BEEF-vdW run on BiSb2Te4 (R-3m) finished: calculated VBM–CBM gap = 0.00 eV
optB88-vdW run on HfTi4C5 (R-3m) finished: calculated VBM–CBM gap = 0.00 eV
GGA-PBEsol run on Ir4Ni3Ag (P-4m2, #115), in the Co4Ni3Ag lattice finished: calculated VBM–CBM gap = 0.00 eV
rVV10 run on SiH3Cl (monochlorosilane) (Cmc2_1, #36) finished: calculated VBM–CBM gap = 5.10 eV
MN12-L run on Sc3BN4 (P-6m2, #187) finished: calculated VBM–CBM gap = 0.63 eV
rev-vdW-DF2 run on Ti2SnPtS8 (P3m1, #156) (remark: doubtful: the gap is so narrow that the bands may be crossed or inverted) finished: calculated VBM–CBM gap = 0.08 eV
HSE run on Ga2Sn4BiAs (P1, #1) finished: calculated VBM–CBM gap = 0.00 eV
r²SCAN run on ordered GaAs0.375Sb0.625 (R3m, #160) finished: calculated VBM–CBM gap = 0.00 eV